Compound	Symmetry	System	Functional	Result
calcium lanthanum aluminum silicide CaLaAl2Si2	P-3m1	-	HISS	density of states within about 0.4 eV of the Fermi level 0.322 states/eV per atom
zinc aluminum telluride Zn3Al2Te6	R3	neutral Al_Zn, vs. pure elements, 33 atoms/cell	GGA-PBEsol	defect formation energy 1.04 eV